Calculated properties

## orthorhombic Pt5Pd3P (Cmcm, No. 63), wavelength: 633, thickness: 10
PBEsol results
lowest of the three principal plasma energies: 2.96 eV
middle principal plasma frequency normalised by the highest: 0.95
633 nm reflectivity: 69 %
quasi-static Q_LSPR (−ε_1/ε_2) at 633 nm: 0.62
lightness L*: 85
a* (redness/greenness): 1

## trigonal CaLi2O2 (P-3m1, No. 164)
HSE06 results
E_f: -2.3 eV/atom

## LuGeF7 (P212121)
r²SCAN results
ion-clamped dielectric constant: 2.23
lowest optical phonon frequency at Γ: 59 cm⁻¹
highest optical phonon frequency for q → 0 including the nonanalytic term: 699 cm⁻¹

## tetragonal PtLiH (P4/mmm, No. 123)
r²SCAN results
mass density: 11.61 g/cm^3
cohesive energy per atom: 3.68 eV/atom
DOS(E_F): 0.203 per eV per atom